compound, space group, observed, functional, remark, result
BiOCl/WSeTe vdW heterojunction, -, -, r²SCAN+rVV10 with HSE06 band edges, "unreliable, as it has next to no gap; this method failed a lab check: barrier for holes", hole barrier from WSeTe into BiOCl 3.53 eV
SrHBr(001)/Nb2Se9(001) junction, -, -, r²SCAN+rVV10, -, work of interfacial separation 0.108 J m-2; shortest film–substrate distance 3.41 Å; interface dipole potential step ΔV 0.247 eV
interface between K(110) and HfC(110) (rock salt type), -, -, r²SCAN+rVV10, -, interfacial distance 2.42 Å
Ti3AlC2(0001)/CuAl(10-1) junction, -, -, r²SCAN+rVV10, -, work of interfacial separation 3.63 J m-2; shortest film–substrate distance 2.52 Å; work function of Ti3AlC2 minus that of CuAl 0.325 eV
Ti5Si3(0001)/hexagonal Si3N4(0001) interface, -, -, r²SCAN+rVV10 with HSE06 band edges, this method failed a lab check: a barrier's change between two metals on one substrate, n-SBH 3.54 eV; p-SBH 2.25 eV
"ZrW2(110)/Cu(110) junction, coincidence cell 4", -, -, r²SCAN+rVV10, -, work of interfacial separation 4.16 J m-2; shortest film–substrate distance 2.42 Å; work function of ZrW2 minus that of Cu -0.811 eV
"Hf3Al3C5(0001)/WC(10-10) junction, coincidence cell 2", -, -, r²SCAN+rVV10, -, work of interfacial separation 4.21 J m-2; shortest film–substrate distance 1.99 Å; work function of Hf3Al3C5 minus that of WC -2.06 eV
BaNi/a-Al2O3 interface, -, -, r²SCAN with HSE06 band edges, a learned potential made the glass; doubtful, p-SBH 5.05 eV
P-3m1 HfSe2(0001) on P63/mmc MoSe2(0001), -, -, r²SCAN+rVV10 with HSE06 band edges, -, hole barrier from HfSe2 into MoSe2 -0.522 eV; electron barrier from MoSe2 into HfSe2 -0.924 eV
AgCuS(010)/BaHfN2(001) interface, -, -, r²SCAN+rVV10 with HSE06 band edges, -, hole barrier from AgCuS into BaHfN2 -0.522 eV; electron barrier from BaHfN2 into AgCuS -1.54 eV
Ir3Rh/a-ZrO2 interface, -, -, DFT-r2SCAN, a learned potential made the glass; this method failed a lab check: effective work function on HfO₂, WF_eff 4.73 eV
ZnGa2O4 spinel, -, "density = 6.08 g/cm³ (spinel, X-ray density)", DFT-r2SCAN, -, density ρ 6.18 g/cm3; signed distance to the hull of all other phases (positive above) -54 meV/atom; E_coh per atom 4.66 eV/atom
Ag(111)/Ba5Ta4O15(0001) junction, -, -, r²SCAN+rVV10, -, shortest film–substrate distance 2.88 Å; interface dipole potential step ΔV 2.14 eV
hexagonal CdS(10-10)/BaSnO3(100) interface, -, -, r²SCAN+rVV10 with HSE06 band edges, -, hole barrier from CdS into BaSnO3 1.65 eV; electron barrier from BaSnO3 into CdS 1.26 eV
Zn2SnO4(001) [spinel (100)]/V2MoO8(010) junction, -, -, r²SCAN+rVV10, -, work of interfacial separation 0.961 J m-2; shortest film–substrate distance 1.74 Å; interface dipole potential step ΔV -1.47 eV
Cu on amorphous HfO2, -, -, DFT-r2SCAN, a learned potential made the glass; this method failed a lab check: effective work function on HfO₂, WF_eff 4.05 eV
Pnma CaZrO3(010) on Pm-3m CsPbCl3(100), -, -, r²SCAN+rVV10 with HSE06 band edges, -, hole barrier from CaZrO3 into CsPbCl3 -2.61 eV; electron barrier from CsPbCl3 into CaZrO3 1.47 eV
Ti5Si3–CdS(0001) interface, -, -, r²SCAN with HSE06 band edges, this method failed a lab check: a barrier's change between two contacts on one III–V crystal; this method failed a lab check: a barrier's change between two nitrides or other such compounds on Si or Ge, n-SBH -0.844 eV; p-SBH 3.01 eV
interface between Au(001) and ZrO2(111) (baddeleyite structure), -, "Au on ZrO2: Schottky barrier for electrons = 3.5 eV (ALD film on (100) Si, internal photoemission)", r²SCAN+rVV10 with HSE06 band edges, -, n-SBH 1.83 eV
Sb2Te3/SnS2 vdW heterojunction, -, -, r²SCAN+rVV10, "unreliable, as it has next to no gap", interlayer binding energy 13.6 meV/Å²; interlayer distance 3.47 Å; potential step due to the interface dipole -0.186 eV
Ag(111)/Nb3Au(111) junction, -, -, r²SCAN+rVV10, -, work of interfacial separation 2.83 J m-2; shortest film–substrate distance 2.72 Å; work function of Ag minus that of Nb3Au 0.679 eV
CaMoN3, "C2/m, no. 12", -, DFT-HSE06, -, calculated bandgap 1.8 eV
"Fm-3m Cu(111) on P63/mmc Zr2InN(10-10), fit 3", -, -, r²SCAN+rVV10, -, work of interfacial separation 1.90 J m-2; shortest film–substrate distance 2.54 Å; work function of Cu minus that of Zr2InN 1.18 eV
Rb2PbCl6(111)/t-ZrO2(101) junction, -, -, r²SCAN+rVV10, -, work of interfacial separation 0.450 J m-2; shortest film–substrate distance 2.82 Å; interface dipole potential step ΔV -1.16 eV